We ran r2SCAN on YPdAs2 (I4/mmm, No. 139) and found that its E_form is -0.94 eV per atom.
When Ba3Zn2Si4 (C2/m) is calculated with r2SCAN, the E_form is -0.49 eV per atom.
We ran r²SCAN+rVV10 on Rb3TlPu3Se8 (R-3m, No. 166) and found that its E_form is -1.47 eV per atom.
When K2Pb2TeSe2 (C2/m, No. 12) is calculated with r²SCAN+rVV10, the E_form is -0.80 eV per atom.
We ran r2SCAN on Y5RuAg2 (Pbam, No. 55) and found that its E_form is -0.28 eV per atom.
When KCu2TaSe4 (Ama2) is calculated with r²SCAN+rVV10, the E_form is -0.83 eV per atom.
We ran r2SCAN on Ga4Sn (C2/m, No. 12) and found that its E_form is 0.11 eV per atom.
We ran r2SCAN on La2Ag2Zn15 (R-3m, No. 166) and found that its E_form is -0.28 eV per atom.
We ran r2SCAN on Ce2BiH3 (C2/m, No. 12) and found that its E_form is -0.80 eV per atom.
We ran r²SCAN+U on PbCu2(SeO3)3 (P-1, No. 2) and found that its E_form is -0.99 eV per atom.
We ran r²SCAN+rVV10 on C9H4N2O4Pb (P2_1/c, No. 14) and found that its E_form is -0.44 eV per atom.
When CaZr2Rh3 (P4/mmm, No. 123) is calculated with r2SCAN, the E_form is -0.77 eV per atom.
We ran r²SCAN+rVV10 on Rb4LiCe3Se8 (R-3m, No. 166) and found that its E_form is -1.76 eV per atom.
We ran r²SCAN+rVV10 on KLuGeS4 (P2_1, No. 4) and found that its E_form is -1.42 eV per atom.
We ran r2SCAN on BaPt4In6 (P-6m2) and found that its E_form is -0.70 eV per atom.
When Mg4NiRh (I422, No. 97) is calculated with r2SCAN, the E_form is -0.26 eV per atom.
When K4Ge9O20 (I41/a) is calculated with r2SCAN, the E_form is -1.92 eV per atom.
When Tl2CuVCl6 (P-3m1, No. 164) is calculated with r²SCAN+U+rVV10, the E_form is -1.20 eV per atom.
We ran r2SCAN on Sm4Mg7Ge6 (C2/m, No. 12) and found that its E_form is -0.64 eV per atom.
We ran r²SCAN+rVV10 on La3BiS2 (P-3m1) and found that its E_form is -2.02 eV per atom.
We ran r2SCAN on LaRuIrB2 (I-4m2, No. 119) and found that its E_form is -0.69 eV per atom.
We ran r2SCAN on HfZrSn (P-62m, No. 189) and found that its E_form is -0.48 eV per atom.
When Pd2AuGa8 (C2/m, No. 12) is calculated with r2SCAN, the E_form is -0.24 eV per atom.
When Tl4Y3BiSe8 (R-3m) is calculated with r²SCAN+rVV10, the E_form is -1.33 eV per atom.